Q: What does r²SCAN give for Tm2Au2In in P4/mbm?
A: The principal component of the electric field gradient at the gold site is 17.7 ×10²¹ V/m², the electric field gradient asymmetry η at the gold nucleus is 0.85, the abs(CQ) for Au is 235 MHz and the highest NQR transition frequency for Au is 131 MHz.

Task: estimate the r²SCAN result for Ho3AuO6 in P-1.
Answer: principal component of the electric field gradient at the gold site 12.3 ×10²¹ V/m², electric field gradient asymmetry η at the gold nucleus 0.57, abs(CQ) for Au 163 MHz and highest NQR transition frequency for Au 85.9 MHz

Task: estimate the r²SCAN result for Y3Mg3IrCuAu in P-6.
Answer: principal component of the electric field gradient at the iridium site 26.7 ×10²¹ V/m², electric field gradient asymmetry η at the iridium nucleus 0.00, abs(CQ) for Ir 527 MHz and highest NQR transition frequency for Ir 264 MHz

Q: What does r2SCAN+rVV10 give for BaAu2SnBi in P21/m?
A: The principal component of the electric field gradient at the tin site is -1.19 ×10²¹ V/m².

Task: estimate the r²SCAN result for tetragonal intermetallic PdAgAu₂ in P4/mmm.
Answer: principal component of the electric field gradient at the gold site -6.86 ×10²¹ V/m², electric field gradient asymmetry η at the gold nucleus 0.54, abs(CQ) for Au 90.8 MHz and highest NQR transition frequency for Au 47.6 MHz

Task: estimate the r²SCAN result for trigonal intermetallic Ca₃Pt₂ in P-3m1.
Answer: principal component of the electric field gradient at the platinum site -0.34 ×10²¹ V/m² and electric field gradient asymmetry η at the platinum nucleus 0.00

Task: estimate the r²SCAN result for orthorhombic copper iridium sulfide (Cu₂IrS₄) in Imma.
Answer: principal component of the electric field gradient at the iridium site -14.3 ×10²¹ V/m², electric field gradient asymmetry η at the iridium nucleus 0.69, abs(CQ) for Ir 281 MHz and highest NQR transition frequency for Ir 151 MHz

Task: estimate the r2SCAN+rVV10 result for tetragonal Sr₂IrSbN in P4/mmm.
Answer: principal component of the electric field gradient at the iridium site -61.0 ×10²¹ V/m² and electric field gradient asymmetry η at the iridium nucleus 0.00

Q: What does r²SCAN give for tetragonal strontium calcium iridium oxide (Sr₂CaIrO₆) in I4/m?
A: The principal component of the electric field gradient at the iridium site is 3.50 ×10²¹ V/m², the electric field gradient asymmetry η at the iridium nucleus is 0.00, the abs(CQ) for Ir is 69.1 MHz and the highest NQR transition frequency for Ir is 34.5 MHz.

Task: estimate the r²SCAN result for Mg8PtGe2 in C2/m.
Answer: principal component of the electric field gradient at the platinum site 10.8 ×10²¹ V/m², electric field gradient asymmetry η at the platinum nucleus 1 and electric field gradient asymmetry η at the germanium nucleus 0.17

Task: estimate the r2SCAN+rVV10 result for monoclinic Rb₂Hg₂PdBr₂Cl₆ in C2/m.
Answer: principal component of the electric field gradient at the mercury site -48.6 ×10²¹ V/m² and electric field gradient asymmetry η at the mercury nucleus 0.25

Task: estimate the r²SCAN result for monoclinic sodium mercury platinum oxide (Na₄HgPt₃O₈) in C2/m.
Answer: principal component of the electric field gradient at the mercury site 57.5 ×10²¹ V/m², electric field gradient asymmetry η at the mercury nucleus 0.17, abs(CQ) for Hg 538 MHz and highest NQR transition frequency for Hg 270 MHz

Q: What does r²SCAN give for tetragonal yttrium iridium platinum germanide (Y₂Ir₃PtGe₄) in P-4m2?
A: The principal component of the electric field gradient at the platinum site is 3.13 ×10²¹ V/m² and the electric field gradient asymmetry η at the platinum nucleus is 0.00.

Task: estimate the r²SCAN result for trigonal lanthanum rhodium iridium oxide (LaRhIrO₆) in P-31c.
Answer: principal component of the electric field gradient at the rhodium site -0.42 ×10²¹ V/m²

Task: estimate the r²SCAN result for monoclinic lanthanum gold silicide (LaAuSi₃) in P2/m.
Answer: principal component of the electric field gradient at the gold site -14.7 ×10²¹ V/m² and electric field gradient asymmetry η at the gold nucleus 0.21

Q: What does r2SCAN+rVV10 give for trigonal rubidium scandium gold antimonide (RbScAu₂Sb₂) in P-3m1?
A: The principal component of the electric field gradient at the gold site is 31.0 ×10²¹ V/m², the electric field gradient asymmetry η at the gold nucleus is 0.00, the abs(CQ) for Au is 410 MHz and the highest NQR transition frequency for Au is 205 MHz.